formula  symmetry  method  remark  energy of mixing from BaCaBiBr and BaSrBiBr in the R-3m structure [meV/atom]
Ba2SrCaBi2Br2  R3m  DFT-LDA  doubtful: it includes the strain energy of another functional's geometry  6.173